First-principles data

At the r2SCAN level, In8Pd2Ni3 (space group Cmmm, #65) shows a states at the Fermi level of 0.43 per eV per atom.

At the r2SCAN level, Rh6GaAl5 (space group Cmmm) shows a states at the Fermi level of 0.24 per eV per atom.

At the r2SCAN level, ZnCuZr (space group P63/mmc, #194) shows a states at the Fermi level of 0.54 per eV per atom.

At the r2SCAN level, Pt5RhTi6 (space group C2/m, #12) shows a states at the Fermi level of 0.61 per eV per atom.

According to r2SCAN, Sc6ON5 (space group C2/m, #12) has a states at the Fermi level of 0.13 per eV per atom.

At the r2SCAN level, YSr2S3 (space group P-3m1, #164) shows a states at the Fermi level of 0.23 per eV per atom.

At the r2SCAN level, LaFe2Ga2B (space group P4/mmm) shows a states at the Fermi level of 0.34 per eV per atom.

At the r2SCAN level, CaTa4N6 (space group Cmcm) shows a states at the Fermi level of 0.16 per eV per atom.

According to r2SCAN+rVV10, Yb2EuSbBr3 (space group P4/mmm, #123) has a states at the Fermi level of 0.093 per eV per atom.

At the r2SCAN level, NiBa2C2 (space group P-3m1, #164) shows a states at the Fermi level of 0.46 per eV per atom.

At the r2SCAN level, Ba2Cu3Zn (space group Fmmm) shows a states at the Fermi level of 0.64 per eV per atom.

At the r2SCAN level, Au5Ag5Pd2 (space group C2/m, #12) shows a states at the Fermi level of 0.25 per eV per atom.

At the r2SCAN level, ordered MnSb0.5As0.5 (space group P-6m2, #187) shows a states at the Fermi level of 0.42 per eV per atom.

According to r2SCAN, Zn15Pt2Ca2 (space group R-3m, #166) has a states at the Fermi level of 0.24 per eV per atom.

At the r2SCAN level, Rh4LaCa (space group F-43m, #216) shows a states at the Fermi level of 0.72 per eV per atom.

According to r2SCAN, NbPdGe (space group Pnma) has a states at the Fermi level of 0.56 per eV per atom.

At the r2SCAN level, Pt4Ni3Sb (space group I4/mmm, #139) shows a states at the Fermi level of 0.90 per eV per atom.

At the r2SCAN level, Ru4CrV3 (space group Pmmm, #47) shows a states at the Fermi level of 0.87 per eV per atom.

At the r2SCAN level, Zn2Pd3Mg2 (space group Cmmm, #65) shows a states at the Fermi level of 0.28 per eV per atom.

According to r2SCAN, AlCu (space group I41/amd, #141) has a states at the Fermi level of 0.33 per eV per atom.

According to r2SCAN, Al3PdLa (space group I4mm, #107) has a states at the Fermi level of 0.47 per eV per atom.

According to r2SCAN+rVV10, CdCsH (space group Cmcm, #63) has a states at the Fermi level of 0.17 per eV per atom.

According to r2SCAN, ZnPd2Zr3 (space group P4/mmm, #123) has a states at the Fermi level of 0.90 per eV per atom.

At the r2SCAN level, Fe5Y2Si4 (space group Fmmm, #69) shows a states at the Fermi level of 0.38 per eV per atom.